DFT results

We ran r2SCAN+rVV10 on the graphite-type C(0001)–Bi(0001) interface (remark: this method failed its lab check) and found that its work of separation is 0.28 J/m², its work of adhesion (at most twice the metal's surface energy) is 0.28 J/m² and its contact angle is 96 degrees. When Bi on C (graphite) is measured, the work of adhesion is 0.095 J/m² (liquid metal, contact angle).
We ran r2SCAN+rVV10 on the WC-ended W₂C(110)–W(110) interface and found that its work of separation is 5.15 J/m², its work of adhesion (at most twice the metal's surface energy) is 5.15 J/m², its contact angle is 72 degrees and its spacing is 1.50 Å.
We ran r2SCAN+rVV10 on orthorhombic W₂C(111) on a cubic Ni₃Si(100) substrate and found that its work of separation is 5.28 J/m², its shortest distance across is 2.00 Å and its contact potential is -0.57 eV.
When CuAu(101) on MgSiN2(010) (β-NaFeO2 structure) is calculated with r2SCAN+rVV10, the spacing is 2.00 Å.
When the β-gallia-type Ga₂O₃(100)–In(101) interface is calculated with r2SCAN+rVV10, the spacing is 2.94 Å.
When Ti3Ga on AlGaN2(000-1) is calculated with r2SCAN meta-GGA, the interface energy is -1.23 J/m².
We ran r2SCAN meta-GGA on the TaPd₂/GaN(000-1) contact and found that its interface energy is 1.64 J/m².
We ran r2SCAN meta-GGA on the Ag/diamond(110) contact and found that its interface energy is 5.25 J/m².
We ran r2SCAN+rVV10 on cubic La(111) on a tetragonal ThSiO₄(100) substrate (remark: this method failed a lab check: work of separation) and found that its work of separation is 1.46 J/m².
When MoTe2 on MoO3 is calculated with r2SCAN+rVV10 (remark: unreliable, as it has next to no gap), the binding energy is 14.15 meV/Å².
We ran HSE06+SOC on In0.1875Ga0.8125As/InAs on InP(110) and found that its electron barrier from the first layer into the second is -0.048 eV, its hole barrier from the first layer into the second is -0.107 eV, its calculated first layer's gap is 0.530 eV and its calculated second layer's gap is 0.375 eV.
When the 4H-SiC–a-Ge₀.₈Al₀.₂O₁.₉ interface is calculated with r2SCAN with hybrid band edges (remark: a learned potential made the glass; this method failed a lab check: barrier for electrons), the electron barrier is 0.109 eV.